Computed values

Task: estimate the rev-vdW-DF2 result for CH$_2$OH/Ru(0001) with 1.3 preadsorbed C6H5C2H5 per nm² (1.59 nm² cell, PhEt: ethylbenzene).
Answer: shortest bond from adsorbate C to surface Ru 2.13 Å, shortest bond from adsorbate H to surface Ru 1.99 Å, shortest bond from adsorbate O to surface Ru 2.29 Å, longest C-H bond length within the adsorbate 1.15 Å, C-O bond length within the adsorbate 1.48 Å and O-H bond length within the adsorbate 0.98 Å